Computed values

Calculations on Ge2SbBiTe5 (P3m1) with rev-vdW-DF2 yield a crystallographic density D_x of 6.707 g/cm³, an avg. NN distance r_NN of 3.018 Å, a unit cell dimension a of 4.303 Å, a cell length c of 17.20 Å and a mean Bi-site bond distance (CN = 6) of 3.166 Å.
Calculations on Ti₂Cl₃Br₃ (#6) with DFT (LDA) (remark: doubtful: it includes the strain energy of another functional's geometry) yield a formation enthalpy of -1.70 eV per atom.
With r2SCAN+D3(BJ), we obtain for TaWS₃Se (#156) a calculated band gap of 0.00 eV.
With DFT-PBE, we obtain for NiCu (#187) a mean Fermi velocity ⟨v_F⟩ of 3.301 10⁵ m/s, a highest spin magnetic moment among all atomic sites of 0.185 μB and a relative energy vs. the P4/mmm polymorph of -21.94 meV atom⁻¹.